Computed values

[PBEsol on HSE06 geometries] diamond cubic Si in Fd-3m, C on Si's site next to Sb on Si's site, charge 0, spin 1/2, about C3v symmetry: sum of C atomic spin populations = 0.21 electrons, sum of Sb atomic spin populations = 0.11 electrons, sum of Si atomic spin populations = 0.68 electrons
[r2SCAN+rVV10] clean AlN(10-10), Cl atom (bonded to 2 Al of the surface) of reacted AlCl3 (split into AlCl2 (on Al and N) and Cl (on Al)), coverage = 1.08/nm2 (remark: other products may be lower): shortest adsorbate–surface Cl–Al distance = 2.34 angstrom, longest Cl–Al(surf) bond length = 2.51 angstrom, perpendicular height above the outermost heavy atom of the adsorbate-free substrate = 1.9 angstrom
[rev-vdW-DF2] AlH(hfac)* → AlH* + hfac* on the Ir(111) surface, hfac: hexafluoroacetylacetonate: Al-O separation at the saddle point for the dissociating bond = 2.76 angstrom, rigid-slab imaginary frequency at the first-order saddle point, given as a positive number = 96 cm^-1, net charge on the adsorbate at the saddle point (Bader partitioning) = 0.27 e, zero-point vibrational energy correction to the forward reaction barrier = -0.04 eV
[HSE06 on r2SCAN geometries] amorphous phase of In-Ga-Zn-O with 1:1:2 cation stoichiometry, O atom (bonded to 1 Ga and 3 Zn at 1.86 to 2.09 Å), defect-free, melt-quenched sample 6 (remark: such values missed their lab check; a learned potential made the glass): ¹⁷O quadrupolar coupling constant C_Q = -1.70 MHz
[r²SCAN] an O vacancy in amorphous In-Ga-Zn oxide (In:Ga:Zn = 3:1:1), 168-atom sample no. 5 (remark: a learned potential made the glass; not checked against measurements): site-averaged energy over all O sites above the lowest-energy form found, q = +2, locally relaxed = 1.21 eV, standard deviation of the site-resolved energy over all O sites for q = +2, each only locally relaxed = 0.60 eV
[r²SCAN] Pt5SnP in P4/mmm, No. 123, r2SCAN-optimized geometry (remark: the lattice has imaginary phonons at 295 K in one or more functionals): a-axis ρ₀λ figure of merit in the constant-mean-free-path approximation = 19.9 ×10⁻¹⁶ Ω m², product of bulk resistivity and electron mean free path for current along c, with constant mean free path = 13.3 ×10⁻¹⁶ Ω m², ρλ (constant λ, from direction-averaged σ) = 17.1 ×10⁻¹⁶ Ω m²
[LDA + Landauer transport] fcc Cu(111) / D022 Al3V(112) junction, bottom layer named first, 19:4 surface-cell coincidence, residual strain ≤ 2%, close-packed rows at 23° to those of the preceding crystal (remark: the same calculation in r2SCAN missed its lab check on sharp joins of pure metals; an idealized interface; sensitive to the cell, as the crystal has few channels; its magnetic state is unsure): area-normalized resistance = 9.08 fΩ m², R̄ (incident from bottom Cu) = 93.7 %, ⟨R⟩ from the top Al3V side = 35.0 %, conductance per area from the Landauer formula = 0.07083 ×10¹⁵ S/m²
[ωB97M-V/C-PCM//B3LYP-D4] Ge–Cl bond cleavage in Ge(OH)3-Cl by H3PO4 in aqueous solution, plus 3 explicit H2O, etchant conc. 1 M, proceeding associatively (remark: this method missed its lab check): ΔG‡ at 25 °C (maximum rise in G from the reactants or any prior minimum) = 26.8 kJ/mol, log₁₀(k_TST/s⁻¹) per bond (25 °C, [etchant] = 1 M) = 8.1
[r2SCAN+rVV10] wurtzite AlN co-doped with Ca (4.17% of cation sites) and V (2.08% of cation sites), zero stress, single Al45Ca2VN48 SQS, homogeneous polarization switching via the nonpolar h-BN-like phase (remark: not checked against measurements): transition-state energy for polarization switching, relative to the initial polar state = 206.7 meV per formula unit, energy of the polarization-reversed state with respect to the starting state, for a fixed dopant arrangement = 0.8 meV per formula unit, half of the polarisation reversal 2P_s along the c-axis = 131.9 μC/cm²
[r²SCAN] InGaZnO4 quenched into the amorphous state at 3 K ps⁻¹, Ga atom (bonded to 4 O; 3.87 Å from the defect) (the higher in coupling of 2 such) at an O vacancy holding one H (charge +1; as H on metal; the missing O was bonded to 2 In and 1 Zn; nearest metals Zn at 1.8 Å, In at 2.1 Å, In at 2.1 Å, Ga at 3.3 Å and Zn at 3.5 Å) (remark: such values missed their lab check; a learned potential made the glass): C_Q(⁷¹Ga) = -9.7 MHz, EFG tensor asymmetry = 0.87
[transition-state theory on rev-vdW-DF2//r2SCAN+rVV10 (no better than guessing on published processes)] pristine TiN(100) against an amorphous SiO2 surface carrying 4.1 OH groups per nm², initial uptake of MoOCl4 after the inhibitor acetylacetone (enol) (100 Pa; a layer with a one-molecule gap in each cell wherever it stays), p_precursor = 10 Pa (remark: this method missed its lab check on sticking probabilities; first steps on ideal surfaces, not a film's selectivity; one patch of a glass that a learned potential made; the slab has a lower form; this approach missed its lab check on selectivity; uptake on TiN(100) may be too high): lg of the uptake rate on TiN(100) relative to that on SiO2, at 250 °C = 2.3
[ωB97M-V//ωB97X-D3(BJ)] gas-phase dissociative ionization e⁻ + AlPhCl → AlPh + Cl⁺ + 2 e⁻ (remark: not checked against measurements): thermochemical onset at 0 K = 16.48 eV
[rev-vdW-DF2] aniline adsorbed on Ru(0001), with a quarter layer of O in hcp hollows (2×2), molecularly adsorbed at 0.99 per nm² (remark: not checked against measurements): binding energy to the surface (negative if bound) = -1.56 eV
[PBEsol] Pca2₁ Hf0.5Zr0.5O2 with 6.25% Ga on cation sites, compensated by vacancies on 1.56% of O sites, film orientation (001), biaxial strain -2%, one Hf15Zr15Ga2O63 SQS, switching path: uniform, polar ↔ spacer layer swap (remark: not checked against measurements): transition-state energy for polarization switching, relative to the initial polar state = 48.4 meV per formula unit, energy of the polarization-reversed state with respect to the starting state, for a fixed dopant arrangement = 27.9 meV per formula unit, half of the polarisation reversal 2P_s along the c-axis = 52.1 μC/cm²
[r2SCAN on r2SCAN+rVV10 geometries] organosilicate glass (SiCOH) with one methyl group to three Si (modelled as Si30C10O55H30), one NO molecule (remark: not checked against measurements; the glass is a bond-switching model; the search can miss sites where the gas takes an electron or reacts; in some cells the gas only turns or shifts at the saddle, or the top is approximate, as no saddle converged, or the barrier is only a lower bound for its path): activation energy for permeation, from the gas phase to the top of the easiest path through the glass (median of 5 cells) = 0.48 eV
[ωB97M-V//ωB97X-D3(BJ)] gas-phase dissociative electron attachment e⁻ + ZnMe(CF3) → ZnMe⁻ + CF3 (remark: not checked against measurements): thermochemical onset at 0 K = 2.48 eV
[r2SCAN-D4//ωB97X-D3(BJ)] gas-phase DEA channel WCl4(OH) + e⁻ → WCl4⁻ + OH (remark: not checked against measurements): thermochemical onset at 0 K = 1.64 eV
[RPBE on rescaled r2SCAN geometries] copper dialuminide (CuAl2) in I4/mcm, No. 140, chlorine interstitial (Cl_i), HCl and H2 partial pressures of 1 bar each, compound formation neglected (remark: not checked against measurements): log₁₀ ceq (dissolved Cl atoms per host atom, T = 100 °C) = -35.8, log₁₀ ceq (dissolved Cl atoms per host atom, T = 400 °C) = -22.3, log₁₀ ceq (dissolved Cl atoms per host atom, T = 800 °C) = -15.9
[scalar-relativistic r2SCAN] free pair of neutral antimony and barium atoms, lowest-energy state found, μ > 0 for Ba(δ+) polarity: μ(R = 1.4 Å) = 4.78 D, μ(R = 1.5 Å) = 4.69 D, μ(R = 1.6 Å) = 1.56 D, μ(R = 1.8 Å) = 1.88 D, μ(R = 2 Å) = 2.91 D, μ(R = 2.2 Å) = 5.50 D
[ωB97M-V without VV10//ωB97X-D3(BJ)] gaseous GeBr4, name: germanium tetrabromide: total dipole moment = 0.00 D
[r2SCAN with HSE06 band edges] monoclinic hafnium oxide, nickel interstitial (Ni_i) (remark: a lower state may be missing): zero-phonon energy for electron capture at a centre of charge +2 = 2.98 eV, reorganization energy for electron capture by the q = +2 defect = 1.16 eV, average phonon energy for electron capture in charge state +2 = 70 meV, lower bound to the Huang-Rhys S factor for electron capture at a centre in charge state +2 = 16.6, classical energy barrier to non-radiative electron capture by the defect in charge state +2 = 0.71 eV, emission linewidth at 300 K for electron capture by the +2 charge state = 0.72 eV
[PBEsol] molybdenum (Mo) in Im-3m, No. 229, atomic nitrogen adsorbed on the (110) surface, surface: vicinal (5 4 -1), unreconstructed, step direction: [1-11], terrace width: 11.5 Å, coverage: 1 N per 8.1 Å of step, site: terrace center, Mo neighbors: 3 (terrace): height relative to the unrelaxed terrace = 1.05 angstrom, nearest N–Mo separation = 1.94 angstrom
[r²SCAN] amorphous In-Ga-Zn oxide (In:Ga:Zn = 3:2:1), Ga atom (bonded to 4 O; 3.37 Å from the defect) at an O vacancy (charge +2; the missing O was bonded to 2 In and 1 Zn; nearest metals In at 2.3 Å, In at 2.6 Å, Zn at 2.8 Å, Ga at 2.9 Å and Ga at 3.4 Å) (remark: not checked against measurements; a learned potential made the glass; without the cell's charged background, about 0.2 eV higher per unit of positive charge; with the core hole its sign may differ): initial-state chemical shift of the Ga 1s binding energy from its mean in the defect-free film = -0.29 eV, Ga 1s BE shift (initial state only, same atom, defective minus pristine) = 0.36 eV
[r2SCAN on r2SCAN+rVV10 geometries] bare w-ZnO(10-10), Mo atom (in ClMoO2; bonded to 2 O and Cl, and to 2 O of the surface) of the adsorbed product of the step MoO2Cl2 → MoO2Cl* + Cl*, coverage = 0.75/nm2 (remark: the product may have lower forms): net Bader charge of the molybdenum atom in the ground state = 2.60 e
[r²SCAN] monoclinic Ga2O3, substitutional technetium on the gallium site, charge-state-specific ground-state geometry (remark: the supercell may bias an open shell's anisotropy; not checked against measurements): dΔE_f/dε for (001) in-plane biaxial strain (positive in tension), q = +1, εF = 0 at the VBM = -57 meV/%, rate of change of formation energy with axial tensile strain, stress applied along [100] only, charge +1, electron chemical potential at the valence band maximum = -3 meV/%
[ωB97M-V/SMD//B3LYP-D4] second transition state in the aqueous cleavage of the Si-O bond of SiF2-O in the ring SiF2O(SiH2O)2 (a cluster model of strained SiO2) by H3PO4, 3 further explicit waters, etchant at 1 mol/L, associative path; at this point: H transfer: Si–O(leaving group) Wiberg bond index = 0.42, IAO partial charge of the central Si = 1.98 e, leaving O atom charge (IAO) = -0.91 e
[r2SCAN-D4//ωB97X-D3(BJ)] gas-phase dissociation SiCl3(NEtMe) → SiCl2(NEtMe) + Cl (remark: not checked against measurements): 0 K bond dissociation energy = 4.58 eV
[r2SCAN+rVV10] Hf0.5Zr0.5O2 in the polar orthorhombic Pca2_1 structure with Al replacing 6.25% and Y replacing 6.25% of the cations, charge-balanced by vacancies on 3.12% of the O sites, zero pressure, single Hf14Zr14Al2Y2O62 SQS realization, uniform (no nucleation or domain walls) switching via Pbcm with through-plane O displacement past the cations: mean anion travel with respect to the cation sublattice = 0.827 angstrom, path-averaged effective charge of an anion = -2.02 e
[harmonic transition-state theory on r2SCAN+rVV10//rev-vdW-DF2] SiClF3(ads) → SiF3(ads) + Cl(ads) on Si-terminated NiSi2(111) (remark: the same calculation in rev-vdW-DF2 missed its lab check on barriers): log10 of the forward rate constant in s⁻¹ at 200 °C = 3.7, log10 of the forward rate constant in s⁻¹ at 300 °C = 5.2, log10 of the forward rate constant in s⁻¹ at 400 °C = 6.2, lg(k_rev/s⁻¹) at 300 °C, site-normalised, unit coverages = -2.5, log10 of the fraction of gas-phase collisions with the surface that lead to reaction at 300 °C = -8.3
[transition-state theory on r2SCAN+rVV10] fluorosilicate glass (SiOF) with 7% F (modelled as Si36F8O68), reaction Si-F + HF → Si-F + HF of one molecule with one Si-F bond, at one 1.58 Å bond picked as typical, with the attacked Si bonded to F at 1.58, O at 1.60, O at 1.60 and O at 1.61 Å, and the leaving F to 1 Si (remark: not checked against measurements; the glass is a bond-switching model; may be several orders of magnitude too high; no tunnelling or back reaction): base-10 logarithm of the unimolecular rate constant in s⁻¹ for reaction of the pre-reactive complex at 25 °C = -12.9, decadic logarithm of the rate in s⁻¹, normalised per bond, with the dissolved molecules in equilibrium with 1 bar of gas at 25 °C = -13.3
[r²SCAN] zb-GaN:Li,Nb with Li on 8.33% and Nb on 8.33% of cation sites, zero pressure, one Ga40Li4Nb4N48 SQS (remark: not checked against measurements): unit-cell dimension a = 4.533 angstrom
[RPBE on rescaled r2SCAN geometries] scandium trialuminide (Al3Sc) in Pm-3m, No. 221, boron interstitial (B_i), minimum-energy position, 4 Al and 2 Sc around B, α-B (rhombohedral) as the reservoir (remark: not checked against measurements): heat of solution without zero-point correction = 1.43 eV